DFT results

SnGe (P6₃mc, No. 186) was studied in HSE06 (remark: doubtful: it includes the strain energy of another functional's geometry), where its enthalpy of mixing ΔH_mix with respect to pure P63/mmc germanium and P63/mmc tin equals 32.19 meV atom⁻¹.